Calculated properties

HfF4 + AlI3 → HfF3I + AlFI2 (gas-phase ligand exchange) / collision-limit rate theory on r2SCAN-D4//ωB97X-D3(BJ) (remark: not checked against measurements; no saddle was found, and the real rate may be far lower; the pair may be trapped as a complex) / upper bound on log10 k_HPL at 100 °C (k in cm³/molecule/s): -9.8 / upper bound on log10 k_HPL at 200 °C (k in cm³/molecule/s): -9.8 / upper bound on log10 k_HPL at 300 °C (k in cm³/molecule/s): -9.7 / upper bound on log10 k_HPL at 400 °C (k in cm³/molecule/s): -9.7
gas-phase oxidative addition Ir(MeCp) + SiH2Cl2 → IrH(SiHCl2)(MeCp) / collision theory for hard spheres 5 Å across (remark: not checked against measurements; no saddle was found, and the real rate may be far lower; needs a change of spin, so may be far slower; may be far slower at low pressure) / decadic logarithm of an upper limit on the high-pressure rate constant k_∞ (cm³ molecule⁻¹ s⁻¹) on the singlet potential energy surface at 100 °C: -9.6 / decadic logarithm of an upper limit on the high-pressure rate constant k_∞ (cm³ molecule⁻¹ s⁻¹) on the singlet potential energy surface at 200 °C: -9.5 / decadic logarithm of an upper limit on the high-pressure rate constant k_∞ (cm³ molecule⁻¹ s⁻¹) on the singlet potential energy surface at 300 °C: -9.5 / decadic logarithm of an upper limit on the high-pressure rate constant k_∞ (cm³ molecule⁻¹ s⁻¹) on the singlet potential energy surface at 400 °C: -9.5
gas-phase reaction Al(CH3CH(CH3)O)(CH3)2 + Si(NH2)(OSiH3)3 → Al(NHSi(OSiH3)3)(CH3)2 + CH3CH(CH3)OH, second reactant: a molecular model of an amino group on oxide; surface modeled: silicon oxynitride / collision-limit rate theory on PW6B95-D3(BJ)//ωB97X-D3(BJ) (remark: not checked against measurements; no saddle was found, and the real rate may be far lower; the pair has a much lower bound form, so the molecule may stay on the site instead; the new group bends back onto the metal, which a surface may not allow) / upper bound on log10 k_HPL at 100 °C (k in cm³/molecule/s): -14.9 / upper bound on log10 k_HPL at 200 °C (k in cm³/molecule/s): -14.1 / upper bound on log10 k_HPL at 300 °C (k in cm³/molecule/s): -13.6 / upper bound on log10 k_HPL at 400 °C (k in cm³/molecule/s): -13.2
HfCl4 + AlH(CH3)2 → HfHCl3 + Al(CH3)2Cl (gas-phase ligand exchange) / collision-limit rate theory on PBE0-D3(BJ)//ωB97X-D3(BJ) (remark: not checked against measurements; no saddle was found, and the real rate may be far lower) / upper bound on log10 k_HPL at 100 °C (k in cm³/molecule/s): -12.6 / upper bound on log10 k_HPL at 200 °C (k in cm³/molecule/s): -11.8 / upper bound on log10 k_HPL at 300 °C (k in cm³/molecule/s): -11.2 / upper bound on log10 k_HPL at 400 °C (k in cm³/molecule/s): -10.8
gas-phase abstraction reaction of RuOF4 with SiH3 to give RuOF3 and SiH3F / collision theory for hard spheres 5 Å across (remark: not checked against measurements; no saddle was found, and the real rate may be far lower) / upper bound on log10 k_HPL at 100 °C (k in cm³/molecule/s): -9.4 / upper bound on log10 k_HPL at 200 °C (k in cm³/molecule/s): -9.3 / upper bound on log10 k_HPL at 300 °C (k in cm³/molecule/s): -9.3 / upper bound on log10 k_HPL at 400 °C (k in cm³/molecule/s): -9.2
formation of PtH(SiHCl2)(CH3)2 from Pt(CH3)2 and SiH2Cl2 by gas-phase oxidative addition / collision-limit rate theory on ωB97M-V//ωB97X-D3(BJ) (remark: this method missed its lab check on rates; no saddle was found, and the real rate may be far lower; a species has a lower, rearranged form; may be far slower at low pressure; the bond is only partly broken in the product) / upper bound on log10 k_HPL at 100 °C (k in cm³/molecule/s): -9.6 / upper bound on log10 k_HPL at 200 °C (k in cm³/molecule/s): -9.5 / upper bound on log10 k_HPL at 300 °C (k in cm³/molecule/s): -9.5 / upper bound on log10 k_HPL at 400 °C (k in cm³/molecule/s): -9.5
gas-phase proton-transfer reaction ScCl3 + H2O2 → Sc(OOH)Cl2 + HCl / collision-limit rate theory on CCSD(T)//ωB97X-D3(BJ) (remark: the same calculation in ωB97M-V missed its lab check on rates; no saddle was found, and the real rate may be far lower) / upper bound on log10 k_HPL at 100 °C (k in cm³/molecule/s): -9.4 / upper bound on log10 k_HPL at 200 °C (k in cm³/molecule/s): -9.3 / upper bound on log10 k_HPL at 300 °C (k in cm³/molecule/s): -9.3 / upper bound on log10 k_HPL at 400 °C (k in cm³/molecule/s): -9.3
TiI4 + Al(CH3)2Cl → TiClI3 + Al(CH3)2I (gas-phase ligand exchange) / collision-limit rate theory on CCSD(T)//ωB97X-D3(BJ) (remark: not checked against measurements; no saddle was found, and the real rate may be far lower) / upper bound on log10 k_HPL at 100 °C (k in cm³/molecule/s): -10.2 / upper bound on log10 k_HPL at 200 °C (k in cm³/molecule/s): -9.9 / upper bound on log10 k_HPL at 300 °C (k in cm³/molecule/s): -9.8 / upper bound on log10 k_HPL at 400 °C (k in cm³/molecule/s): -9.7
formation of RhH2(SiHCl2)(CO)3 from RhH(CO)3 and SiH2Cl2 by gas-phase oxidative addition / collision-limit rate theory on ωB97M-V//ωB97X-D3(BJ) (remark: this method missed its lab check on rates; no saddle was found, and the real rate may be far lower; may be far slower at low pressure) / upper bound on log10 k_HPL at 100 °C (k in cm³/molecule/s): -9.6 / upper bound on log10 k_HPL at 200 °C (k in cm³/molecule/s): -9.5 / upper bound on log10 k_HPL at 300 °C (k in cm³/molecule/s): -9.5 / upper bound on log10 k_HPL at 400 °C (k in cm³/molecule/s): -9.6
the gas-phase protolysis Al(CH3)2Cl + HN(CH3)2 → Al(N(CH3)2)(CH3)2 + HCl / collision-limit rate theory on PBE0-D3(BJ)//ωB97X-D3(BJ) (remark: the same calculation in ωB97M-V missed its lab check on rates; no saddle was found, and the real rate may be far lower; the pair may be trapped as a complex) / upper bound on log10 k_HPL at 100 °C (k in cm³/molecule/s): -21.8 / upper bound on log10 k_HPL at 200 °C (k in cm³/molecule/s): -19.5 / upper bound on log10 k_HPL at 300 °C (k in cm³/molecule/s): -18.0 / upper bound on log10 k_HPL at 400 °C (k in cm³/molecule/s): -16.9
the gas-phase ligand exchange MoBr4 + BH3 → MoHBr3 + BH2Br / collision-limit rate theory on PW6B95-D3(BJ)//ωB97X-D3(BJ) (remark: not checked against measurements; no saddle was found, and the real rate may be far lower) / upper bound on log10 k_HPL at 100 °C (k in cm³/molecule/s): -12.4 / upper bound on log10 k_HPL at 200 °C (k in cm³/molecule/s): -11.3 / upper bound on log10 k_HPL at 300 °C (k in cm³/molecule/s): -10.6 / upper bound on log10 k_HPL at 400 °C (k in cm³/molecule/s): -10.1
gas-phase oxidative addition CoCp(CO) + HCl → CoHCpCl(CO) / collision-limit rate theory on r2SCAN-D4//ωB97X-D3(BJ) (remark: the same calculation in ωB97M-V missed its lab check on rates; no saddle was found, and the real rate may be far lower; a species has a lower, rearranged form; one step's saddle wasn't found in DFT; needs a change of spin, so may be far slower; may be far slower at low pressure) / decadic logarithm of an upper limit on the high-pressure rate constant k_∞ (cm³ molecule⁻¹ s⁻¹) on the singlet potential energy surface at 100 °C: -9.4 / decadic logarithm of an upper limit on the high-pressure rate constant k_∞ (cm³ molecule⁻¹ s⁻¹) on the singlet potential energy surface at 200 °C: -9.3 / decadic logarithm of an upper limit on the high-pressure rate constant k_∞ (cm³ molecule⁻¹ s⁻¹) on the singlet potential energy surface at 300 °C: -9.3 / decadic logarithm of an upper limit on the high-pressure rate constant k_∞ (cm³ molecule⁻¹ s⁻¹) on the singlet potential energy surface at 400 °C: -9.3